Simulation summary

## BeS(110) covered by ZnGa₂O₄(110)
r²SCAN+rVV10 with HSE06 band edges results
valence-band offset (film minus the substrate): -1.85 eV
conduction-band offset (film minus the substrate): -1.51 eV

## RbTmO₂(0001) covered by K₃Sb(101̄0), coincidence cell 2
r²SCAN+rVV10 with HSE06 band edges results
remark: 4f levels left out
valence-band offset (film minus the substrate): 1.36 eV
conduction-band offset (film minus the substrate): -2.88 eV

## CuInSe₂(103) covered by KF(100)
r²SCAN+rVV10 with HSE06 band edges results
valence-band offset (film minus the substrate): -3.12 eV
conduction-band offset (film minus the substrate): 4.54 eV

## MoSe₂(0001) covered by AgScO₂(0001)
r²SCAN+rVV10 with HSE06 band edges results
valence-band offset (film minus the substrate): 0.382 eV
conduction-band offset (film minus the substrate): 2.50 eV

## BeO₂H₂(001) covered by Ar(111)
r²SCAN+rVV10 with HSE06 band edges results
valence-band offset (film minus the substrate): -2.31 eV
conduction-band offset (film minus the substrate): 0.494 eV

## Fm-3m NaF(100) on Fm-3m KBr(100)
r²SCAN+rVV10 with HSE06 band edges results
valence-band offset (film minus the substrate): -2.64 eV
conduction-band offset (film minus the substrate): 0.676 eV

## RbSmO₂(0001) covered by MgO(100)
r²SCAN+rVV10 with HSE06 band edges results
remark: 4f levels left out
valence-band offset (film minus the substrate): -3.69 eV
conduction-band offset (film minus the substrate): -1.88 eV

## SrCaGe(100) covered by SrS(100)
r²SCAN+rVV10 with HSE06 band edges results
valence-band offset (film minus the substrate): -2.76 eV
conduction-band offset (film minus the substrate): -0.205 eV

## Pnma SrZrO3(010) on C2/m Ga2O3(100)
r²SCAN+rVV10 with HSE06 band edges results
valence-band offset (film minus the substrate): -0.0567 eV
conduction-band offset (film minus the substrate): 1.08 eV